HSE predicts that Hf0.5Zr0.5O2:Tb (Pca2₁, 12.5% cation-site substitution, 3.12% of O sites vacant for charge balance) (mechanically free, single Hf14Zr14Tb4O62 SQS, monodomain, long axis as 1, polarization as 3, sign of P taken from the fluorite reference) (remark: not checked against measurements) has an elastic stiffness constant C44 of 76 GPa, an elastic stiffness constant C55 of 56 GPa and an elastic stiffness constant C66 of 96 GPa.